First-principles data

According to r²SCAN on r²SCAN+rVV10 geometries, a surface W atom (bonded to H and 10 W, and to C of the adsorbate; level with the adsorbate-free surface's top heavy atom; one of 2 alike) beside intact adsorbed MgCp2 on pristine tungsten (110) substrate (surface concentration Γ = 0.88 nm⁻²) (remark: partly dissociated, with a bond stretched by over 18%) has a Bader charge of W (ground state) of 0.18 e and a Bader charge of W (with the core hole, counting its charge) of -0.42 e.